We ran r2SCAN+rVV10 on RuCoAl (Cmcm) (+1.6% biaxial strain in the (001) plane) and found that its average DOS within approximately ±0.2 eV of the Fermi level is 0.593 states/eV per atom, its spin polarisation of the electronic states near the Fermi level is -42.62 %, its largest local magnetic moment (spin contribution) is 2.129 μB, its E(ε) − E(0) is 7.315 meV per atom and its direction-averaged in-plane stress σ_ip (positive for tension) is 5.749 GPa.
We ran r2SCAN+SOC on WTaGeSi3 (Amm2) and found that its average DOS within approximately ±0.2 eV of the Fermi level is 0.228 states/eV per atom.
We ran PBEsol on In3Ga2AsBi4 (Imm2) (at the lattice parameters of In3Ga2AsSb4) and found that its average DOS within approximately ±0.2 eV of the Fermi level is 0.079 states/eV per atom.
When CaYPt2 (P4/mmm) is calculated with PBEsol, the average DOS within approximately ±0.2 eV of the Fermi level is 0.420 states/eV per atom, the average electron speed at the Fermi level is 7.045 10⁵ m/s, the G_VRH is 38.11 GPa, the Young's modulus E in the Hill approximation is 100.2 GPa, the c11 is 138.0 GPa and the c12 is 72.27 GPa.
When NiRh2 (I4/mmm) is calculated with HSE06, the average DOS within approximately ±0.2 eV of the Fermi level is 0.854 states/eV per atom, the average electron speed at the Fermi level is 5.619 10⁵ m/s, the G_VRH is 140.0 GPa, the Young's modulus E in the Hill approximation is 356.5 GPa, the c11 is 447.6 GPa and the c12 is 144.8 GPa.
We ran HSE06 on Mo4Cu3Pt (Fmm2) (on the lattice of Mo4Ir3Pt) and found that its average DOS within approximately ±0.2 eV of the Fermi level is 0.521 states/eV per atom.
When PtCd5 (Cmmm) is calculated with AM05, the average DOS within approximately ±0.2 eV of the Fermi level is 0.283 states/eV per atom.
We ran mBEEF on MgYAu2Cd2 (P-3m1) and found that its average DOS within approximately ±0.2 eV of the Fermi level is 0.423 states/eV per atom.
We ran PBEsol on Ti2VCN2 (Imm2) and found that its average DOS within approximately ±0.2 eV of the Fermi level is 0.458 states/eV per atom, its G_VRH is 203.7 GPa, its Young's modulus E in the Hill approximation is 498.6 GPa, its isotropically averaged Drude plasma energy is 5.581 eV, its directionally averaged resistivity–mean free path product is 7.997 10⁻¹⁶ Ω m² and its ν_VRH is 0.224.
We ran optB88-vdW on ZrTi2Al4 (I4/mmm) and found that its average DOS within approximately ±0.2 eV of the Fermi level is 0.793 states/eV per atom.
When Ca6Al2C (C2/m) (on the lattice of Ca6Al2O) is calculated with WC, the average DOS within approximately ±0.2 eV of the Fermi level is 1.074 states/eV per atom.
We ran LDA on Cu2Zn3O5 (R3m) (at the lattice parameters of Cd2Zn3O5) and found that its average DOS within approximately ±0.2 eV of the Fermi level is 0.655 states/eV per atom.